When Cu self-diffusion along the Σ9 (111)/(-1-15)[1-10] asymmetric tilt grain boundary in fcc Cu is calculated with DFT (PBEsol) (remark: the same calculation in r2SCAN missed its lab check; may depend on the cell's width), the migration barrier of the Cu self-interstitial (along [11-2]) is 1.47 eV.